Relaxed structures from a DFT study of pyridine adsorbed on bare Cu(110)

They can include metastable forms and reference structures, such as a clean host or a free molecule. Learned potentials proposed many of the starting structures, and made any amorphous part.

A slab (C5Cu72H5N), relaxed in r2SCAN+rVV10 with the first 24 atoms held:
83
Lattice="10.07 0 0 0 10.6809 0 0 0 27" pbc="T T F"
Cu 1.259 1.78 5
Cu 3.776 1.78 5
Cu 6.294 1.78 5
Cu 8.811 1.78 5
Cu 1.259 5.34 5
Cu 3.776 5.34 5
Cu 6.294 5.34 5
Cu 8.811 5.34 5
Cu 1.259 8.901 5
Cu 3.776 8.901 5
Cu 6.294 8.901 5
Cu 8.811 8.901 5
Cu 0 0 6.259
Cu 2.518 0 6.259
Cu 5.035 0 6.259
Cu 7.553 0 6.259
Cu 0 3.56 6.259
Cu 2.518 3.56 6.259
Cu 5.035 3.56 6.259
Cu 7.553 3.56 6.259
Cu 0 7.121 6.259
Cu 2.518 7.121 6.259
Cu 5.035 7.121 6.259
Cu 7.553 7.121 6.259
Cu 1.26 1.79 7.513
Cu 3.779 1.785 7.504
Cu 6.294 1.782 7.505
Cu 8.805 1.782 7.511
Cu 1.258 5.334 7.508
Cu 3.779 5.34 7.506
Cu 6.292 5.34 7.504
Cu 8.809 5.337 7.506
Cu 1.258 8.901 7.506
Cu 3.781 8.899 7.501
Cu 6.291 8.9 7.471
Cu 8.808 8.907 7.494
Cu 0.002 0.017 8.747
Cu 2.518 0.012 8.744
Cu 0.001 7.11 8.745
Cu 2.513 7.109 8.749
Cu 5.031 0.014 8.785
Cu 7.551 0.013 8.796
Cu 2.522 3.569 8.758
Cu 5.038 3.565 8.761
Cu 7.548 3.565 8.762
Cu 10.06 3.561 8.759
Cu 5.026 7.104 8.8
Cu 7.555 7.11 8.754
Cu 6.286 8.893 9.931
Cu 1.258 8.9 10.047
Cu 3.76 8.891 10.019
Cu 8.832 8.911 10.006
Cu 1.254 1.807 10.06
Cu 3.777 1.791 10.065
Cu 6.297 1.773 10.075
Cu 8.799 1.777 10.086
Cu 1.253 5.324 10.058
Cu 8.804 5.345 10.07
Cu 3.783 5.353 10.079
Cu 6.29 5.363 10.075
Cu 0.019 0.008 11.174
Cu 2.493 0.014 11.158
Cu 2.52 3.568 11.206
Cu 5.039 3.57 11.193
Cu 7.546 3.572 11.196
Cu 10.059 3.565 11.21
Cu 0.008 7.12 11.176
Cu 2.491 7.111 11.176
Cu 7.567 7.178 11.188
Cu 5.009 10.66 11.239
Cu 5.02 7.138 11.325
Cu 7.567 10.627 11.278
N 5.516 8.139 13.013
C 6.877 8.171 13.122
H 3.771 9.236 13.213
C 4.852 9.316 13.16
H 7.359 7.203 13.299
C 7.604 9.364 13.308
C 5.488 10.553 13.34
C 6.919 10.589 13.373
H 8.672 9.31 13.482
H 4.91 0.741 13.635
H 7.432 0.816 13.67

A slab (C5Cu72H5N), relaxed in r2SCAN+rVV10 with the first 24 atoms held:
83
Lattice="10.07 0 0 0 10.6809 0 0 0 27" pbc="T T F"
Cu 1.259 1.78 5
Cu 3.776 1.78 5
Cu 6.294 1.78 5
Cu 8.811 1.78 5
Cu 1.259 5.34 5
Cu 3.776 5.34 5
Cu 6.294 5.34 5
Cu 8.811 5.34 5
Cu 1.259 8.901 5
Cu 3.776 8.901 5
Cu 6.294 8.901 5
Cu 8.811 8.901 5
Cu 0 0 6.259
Cu 2.518 0 6.259
Cu 5.035 0 6.259
Cu 7.553 0 6.259
Cu 0 3.56 6.259
Cu 2.518 3.56 6.259
Cu 5.035 3.56 6.259
Cu 7.553 3.56 6.259
Cu 0 7.121 6.259
Cu 2.518 7.121 6.259
Cu 5.035 7.121 6.259
Cu 7.553 7.121 6.259
Cu 1.257 1.786 7.493
Cu 3.778 1.78 7.506
Cu 6.3 1.779 7.501
Cu 8.809 1.779 7.47
Cu 1.255 5.342 7.511
Cu 6.298 5.344 7.504
Cu 8.813 5.342 7.505
Cu 3.779 5.35 7.513
Cu 1.258 8.897 7.506
Cu 3.777 8.893 7.509
Cu 6.298 8.9 7.507
Cu 8.811 8.9 7.505
Cu 2.523 3.576 8.747
Cu 5.039 3.571 8.745
Cu 2.522 10.67 8.745
Cu 5.034 10.669 8.75
Cu 0.001 3.572 8.793
Cu 7.552 3.573 8.785
Cu 2.511 7.12 8.759
Cu 5.044 7.127 8.759
Cu 7.558 7.124 8.761
Cu 10.069 7.124 8.761
Cu 0.006 10.669 8.754
Cu 7.547 10.664 8.8
Cu 8.809 1.771 9.93
Cu 1.284 1.788 10.005
Cu 3.781 1.779 10.047
Cu 6.283 1.771 10.02
Cu 1.254 5.337 10.085
Cu 6.303 5.347 10.069
Cu 8.82 5.332 10.074
Cu 3.778 5.365 10.06
Cu 1.256 8.904 10.07
Cu 3.776 8.884 10.058
Cu 6.304 8.912 10.078
Cu 8.811 8.921 10.074
Cu 0.018 0.054 11.189
Cu 7.545 3.533 11.242
Cu 2.545 3.568 11.174
Cu 5.021 3.572 11.161
Cu 2.512 7.124 11.21
Cu 5.044 7.126 11.206
Cu 7.562 7.128 11.193
Cu 10.068 7.13 11.195
Cu 2.53 10.679 11.175
Cu 5.012 10.671 11.177
Cu 7.538 0.015 11.323
Cu 0.027 3.509 11.274
N 8.041 0.996 13.018
C 9.404 0.987 13.131
H 6.33 2.144 13.217
C 7.413 2.193 13.164
H 9.855 0.006 13.313
C 0.093 2.157 13.324
C 8.087 3.411 13.34
C 9.518 3.402 13.381
H 1.161 2.073 13.49
H 7.535 4.298 13.631
H 10.058 4.292 13.685

A slab (C5Cu72H5N), relaxed in r2SCAN+rVV10 with the first 24 atoms held:
83
Lattice="10.07 0 0 0 10.6809 0 0 0 27" pbc="T T F"
Cu 1.259 1.78 5
Cu 3.776 1.78 5
Cu 6.294 1.78 5
Cu 8.811 1.78 5
Cu 1.259 5.34 5
Cu 3.776 5.34 5
Cu 6.294 5.34 5
Cu 8.811 5.34 5
Cu 1.259 8.901 5
Cu 3.776 8.901 5
Cu 6.294 8.901 5
Cu 8.811 8.901 5
Cu 0 0 6.259
Cu 2.518 0 6.259
Cu 5.035 0 6.259
Cu 7.553 0 6.259
Cu 0 3.56 6.259
Cu 2.518 3.56 6.259
Cu 5.035 3.56 6.259
Cu 7.553 3.56 6.259
Cu 0 7.121 6.259
Cu 2.518 7.121 6.259
Cu 5.035 7.121 6.259
Cu 7.553 7.121 6.259
Cu 1.26 1.79 7.513
Cu 3.779 1.785 7.504
Cu 6.294 1.782 7.505
Cu 8.805 1.782 7.511
Cu 1.258 5.334 7.508
Cu 3.779 5.34 7.506
Cu 6.292 5.34 7.504
Cu 8.809 5.337 7.506
Cu 1.258 8.901 7.506
Cu 3.781 8.899 7.501
Cu 6.291 8.9 7.471
Cu 8.808 8.907 7.494
Cu 0.003 0.016 8.747
Cu 2.519 0.011 8.744
Cu 0.001 7.11 8.745
Cu 2.513 7.109 8.749
Cu 5.031 0.014 8.785
Cu 7.551 0.013 8.795
Cu 2.523 3.569 8.758
Cu 5.038 3.565 8.761
Cu 7.548 3.565 8.762
Cu 10.06 3.561 8.759
Cu 5.027 7.104 8.8
Cu 7.556 7.11 8.754
Cu 6.286 8.893 9.931
Cu 1.259 8.899 10.047
Cu 3.76 8.891 10.019
Cu 8.832 8.91 10.006
Cu 1.254 1.807 10.06
Cu 3.778 1.792 10.065
Cu 6.297 1.773 10.074
Cu 8.8 1.777 10.086
Cu 1.254 5.324 10.058
Cu 8.804 5.345 10.07
Cu 3.783 5.353 10.079
Cu 6.29 5.363 10.075
Cu 0.02 0.008 11.173
Cu 2.493 0.014 11.158
Cu 2.521 3.568 11.206
Cu 5.039 3.569 11.193
Cu 7.546 3.572 11.196
Cu 10.059 3.565 11.21
Cu 0.009 7.12 11.176
Cu 2.491 7.111 11.176
Cu 7.568 7.178 11.188
Cu 5.009 10.661 11.24
Cu 5.02 7.138 11.325
Cu 7.568 10.627 11.278
N 5.516 8.14 13.013
C 6.877 8.172 13.121
H 3.771 9.238 13.214
C 4.852 9.318 13.161
H 7.359 7.204 13.297
C 7.604 9.365 13.307
C 5.489 10.555 13.341
C 6.919 10.59 13.373
H 8.672 9.311 13.481
H 4.911 0.742 13.636
H 7.433 0.816 13.67

A slab (C5Cu72H5N), relaxed in r2SCAN+rVV10 with the first 24 atoms held:
83
Lattice="10.07 0 0 0 10.6809 0 0 0 27" pbc="T T F"
Cu 1.259 1.78 5
Cu 3.776 1.78 5
Cu 6.294 1.78 5
Cu 8.811 1.78 5
Cu 1.259 5.34 5
Cu 3.776 5.34 5
Cu 6.294 5.34 5
Cu 8.811 5.34 5
Cu 1.259 8.901 5
Cu 3.776 8.901 5
Cu 6.294 8.901 5
Cu 8.811 8.901 5
Cu 0 0 6.259
Cu 2.518 0 6.259
Cu 5.035 0 6.259
Cu 7.553 0 6.259
Cu 0 3.56 6.259
Cu 2.518 3.56 6.259
Cu 5.035 3.56 6.259
Cu 7.553 3.56 6.259
Cu 0 7.121 6.259
Cu 2.518 7.121 6.259
Cu 5.035 7.121 6.259
Cu 7.553 7.121 6.259
Cu 1.26 1.78 7.509
Cu 3.775 1.78 7.509
Cu 6.292 1.78 7.507
Cu 8.813 1.78 7.507
Cu 1.259 5.342 7.51
Cu 3.776 5.342 7.509
Cu 6.297 5.345 7.504
Cu 8.809 5.345 7.505
Cu 1.259 8.9 7.51
Cu 3.776 8.899 7.511
Cu 6.296 8.896 7.504
Cu 8.809 8.896 7.505
Cu 7.553 3.56 8.749
Cu 0.001 -0.001 8.756
Cu 2.518 0.001 8.759
Cu 5.033 0 8.755
Cu 7.552 0.001 8.75
Cu 0.002 3.56 8.755
Cu 2.517 3.56 8.758
Cu 5.033 3.56 8.755
Cu 2.517 7.121 8.759
Cu 5.038 7.12 8.757
Cu 7.552 7.121 8.818
Cu 10.067 7.121 8.757
Cu 1.26 1.78 10.066
Cu 3.774 1.78 10.066
Cu 6.287 1.78 10.058
Cu 8.817 1.78 10.058
Cu 1.261 5.334 10.065
Cu 3.772 5.333 10.063
Cu 6.293 5.338 10.054
Cu 8.812 5.339 10.055
Cu 1.262 8.908 10.064
Cu 3.773 8.907 10.065
Cu 6.292 8.903 10.054
Cu 8.81 8.902 10.056
Cu 2.518 0.003 11.204
Cu 5.038 0.001 11.197
Cu 7.552 0.013 11.182
Cu 10.067 -0.001 11.199
Cu 7.552 3.546 11.181
Cu 2.516 3.558 11.204
Cu 5.037 3.56 11.198
Cu 10.066 3.56 11.197
Cu 0.023 7.122 11.177
Cu 2.517 7.12 11.202
Cu 5.011 7.119 11.175
Cu 7.55 7.12 11.289
N 7.522 7.112 13.272
H 7.947 5.097 13.358
H 7.082 9.125 13.359
C 7.743 5.98 13.958
C 7.264 8.236 13.958
C 7.713 5.931 15.34
C 7.219 8.268 15.341
H 7.896 4.991 15.843
H 7.004 9.201 15.845
C 7.448 7.096 16.048
H 7.418 7.089 17.131

A slab (C5Cu72H5N), relaxed in rev-vdW-DF2 with the first 24 atoms held:
83
Lattice="10.204 0 0 0 10.8229 0 0 0 27.3591" pbc="T T F"
Cu 1.276 1.804 5.066
Cu 3.826 1.804 5.066
Cu 6.378 1.804 5.066
Cu 8.928 1.804 5.066
Cu 1.276 5.411 5.066
Cu 3.826 5.411 5.066
Cu 6.378 5.411 5.066
Cu 8.928 5.411 5.066
Cu 1.276 9.019 5.066
Cu 3.826 9.019 5.066
Cu 6.378 9.019 5.066
Cu 8.928 9.019 5.066
Cu 0 0 6.342
Cu 2.551 0 6.342
Cu 5.102 0 6.342
Cu 7.653 0 6.342
Cu 0 3.607 6.342
Cu 2.551 3.607 6.342
Cu 5.102 3.607 6.342
Cu 7.653 3.607 6.342
Cu 0 7.216 6.342
Cu 2.551 7.216 6.342
Cu 5.102 7.216 6.342
Cu 7.653 7.216 6.342
Cu 1.274 1.81 7.596
Cu 3.827 1.804 7.609
Cu 6.383 1.801 7.602
Cu 8.925 1.802 7.571
Cu 1.271 5.413 7.612
Cu 3.828 5.421 7.614
Cu 6.38 5.416 7.605
Cu 8.929 5.414 7.605
Cu 1.274 9.016 7.607
Cu 3.826 9.012 7.611
Cu 6.38 9.02 7.608
Cu 8.926 9.019 7.605
Cu 2.555 3.624 8.861
Cu 5.104 3.618 8.858
Cu 7.65 3.62 8.896
Cu 10.203 3.62 8.904
Cu 2.543 7.215 8.874
Cu 5.109 7.223 8.874
Cu 7.656 7.22 8.875
Cu 10.201 7.22 8.875
Cu 0.004 10.812 8.864
Cu 2.553 10.813 8.86
Cu 5.099 10.812 8.864
Cu 7.646 10.806 8.919
Cu 1.298 1.816 10.141
Cu 8.925 1.796 10.063
Cu 3.827 1.804 10.182
Cu 6.364 1.793 10.153
Cu 1.267 5.409 10.217
Cu 3.825 5.436 10.191
Cu 6.384 5.419 10.2
Cu 8.933 5.405 10.204
Cu 1.271 9.021 10.201
Cu 3.823 9.003 10.191
Cu 6.385 9.032 10.212
Cu 8.926 9.04 10.206
Cu 2.559 0 11.327
Cu 0.019 0.054 11.322
Cu 2.572 3.617 11.327
Cu 5.083 3.621 11.307
Cu 7.659 7.224 11.343
Cu 10.199 7.225 11.346
Cu 5.074 10.815 11.326
Cu 0.017 3.562 11.412
Cu 7.643 3.58 11.378
Cu 2.543 7.218 11.36
Cu 5.107 7.22 11.356
Cu 7.636 0.013 11.476
N 8.144 1.004 13.188
C 9.508 1.004 13.33
C 7.5 2.195 13.335
H 6.409 2.139 13.365
H 9.969 0.018 13.5
C 0.052 2.182 13.531
C 8.164 3.422 13.516
C 9.597 3.425 13.568
H 1.127 2.111 13.702
H 7.598 4.312 13.803
H 10.13 4.331 13.864

A slab (C5Cu72H5N), relaxed in vdW-DF2 with the first 24 atoms held:
83
Lattice="10.6168 0 0 0 11.2608 0 0 0 28.4661" pbc="T T F"
Cu 1.327 1.877 5.271
Cu 3.981 1.877 5.271
Cu 6.636 1.877 5.271
Cu 9.289 1.877 5.271
Cu 1.327 5.63 5.271
Cu 3.981 5.63 5.271
Cu 6.636 5.63 5.271
Cu 9.289 5.63 5.271
Cu 1.327 9.384 5.271
Cu 3.981 9.384 5.271
Cu 6.636 9.384 5.271
Cu 9.289 9.384 5.271
Cu 0 0 6.599
Cu 2.655 0 6.599
Cu 5.308 0 6.599
Cu 7.963 0 6.599
Cu 0 3.753 6.599
Cu 2.655 3.753 6.599
Cu 5.308 3.753 6.599
Cu 7.963 3.753 6.599
Cu 0 7.508 6.599
Cu 2.655 7.508 6.599
Cu 5.308 7.508 6.599
Cu 7.963 7.508 6.599
Cu 1.327 1.876 7.925
Cu 3.981 1.876 7.925
Cu 6.641 1.87 7.92
Cu 9.284 1.87 7.921
Cu 1.328 5.631 7.924
Cu 3.98 5.63 7.924
Cu 6.633 5.63 7.922
Cu 9.292 5.631 7.922
Cu 1.327 9.385 7.925
Cu 3.981 9.385 7.925
Cu 6.641 9.39 7.92
Cu 9.284 9.391 7.921
Cu 2.654 0 9.219
Cu 5.312 0 9.212
Cu 10.613 0 9.213
Cu 0 3.754 9.218
Cu 2.654 3.757 9.222
Cu 5.307 3.754 9.218
Cu 7.962 3.755 9.211
Cu 0 7.507 9.218
Cu 2.654 7.504 9.222
Cu 5.307 7.507 9.218
Cu 7.962 7.506 9.211
Cu 7.962 0 9.311
Cu 1.333 1.892 10.623
Cu 3.973 1.892 10.622
Cu 6.634 1.873 10.617
Cu 9.29 1.872 10.618
Cu 1.326 5.631 10.631
Cu 3.981 5.63 10.631
Cu 6.63 5.63 10.621
Cu 9.294 5.631 10.621
Cu 1.333 9.369 10.622
Cu 3.974 9.369 10.622
Cu 6.633 9.388 10.617
Cu 9.29 9.389 10.619
Cu 0.045 0 11.749
Cu 5.26 0 11.746
Cu 2.653 0 11.787
Cu 2.653 3.762 11.796
Cu 5.313 3.752 11.788
Cu 7.962 3.762 11.769
Cu 10.61 3.752 11.788
Cu 2.653 7.499 11.797
Cu 5.313 7.509 11.788
Cu 7.962 7.499 11.77
Cu 10.61 7.51 11.789
Cu 7.962 0 11.9
N 7.94 0.003 13.983
H 8.008 2.074 14.085
H 7.869 9.193 14.091
C 7.966 1.166 14.677
C 7.888 10.103 14.68
C 7.939 1.208 16.069
C 7.858 10.066 16.072
H 7.961 2.164 16.573
H 7.816 9.112 16.579
C 7.884 0.008 16.783
H 7.861 0.01 17.865
